Calculations on Bi2Sr6Zn (P31m) with PBEsol yield a density of states N(E) averaged over approximately E_F ± 0.4 eV of 0.786 states/eV per atom.

Calculations on Hf4N2SnZn (P-6m2) with OFR2 yield a density of states N(E) averaged over approximately E_F ± 0.4 eV of 0.351 states/eV per atom.

With WC, we obtain for Zr8N3O2 (C2/m) a density of states N(E) averaged over approximately E_F ± 0.4 eV of 0.528 states/eV per atom.

Calculations on ZrSb (Cmcm) with LDA yield a density of states N(E) averaged over approximately E_F ± 0.4 eV of 0.658 states/eV per atom.

Calculations on Au2Sn2Zn3 (P6_3/mmc) with vdW-DF3-opt2 yield a density of states N(E) averaged over approximately E_F ± 0.4 eV of 0.333 states/eV per atom.

With r²SCAN, we obtain for Ni replacing Co in Co2FePt (P4/mmm) (1 out of 16) a density of states N(E) averaged over approximately E_F ± 0.4 eV of 0.689 states/eV per atom, a spin polarization near E_F of -64.93 %, a M_tot per cell of 56.59 Bohr magnetons and a maximum local spin moment of 3.196 Bohr magnetons.

With HSE06, we obtain for Pd replacing Ta (6-fold site) in AlC3Ta4 (P6_3/mmc) (3.12% Pd doping) a density of states N(E) averaged over approximately E_F ± 0.4 eV of 0.253 states/eV per atom.

With N12, we obtain for Rh substituting for Co (next to 12 Co) in Co7Al (Fm-3m) (1 in 28) a density of states N(E) averaged over approximately E_F ± 0.4 eV of 1.439 states/eV per atom, a spin polarization near E_F of -54.14 %, a M_tot per cell of 36.35 Bohr magnetons and a maximum local spin moment of 1.474 Bohr magnetons.